Q: What does HSE06 give for Ga on Si's site next to P on C's site in 4H-SiC (space group P63mc) (in its lowest form at each charge) (remark: not checked against measurements)?
A: The relaxation volume (charge 0) is 15.5 Å³, the slope of the formation energy with tensile biaxial strain in the (001) plane (charge 0) is -397 meV/%, the slope of the formation energy with tensile strain under uniaxial stress along [100] (charge 0, minimum over orientations) is -170 meV/% and the slope of the formation energy with tensile strain under uniaxial stress along [100] (charge 0, maximum over orientations) is -151 meV/%.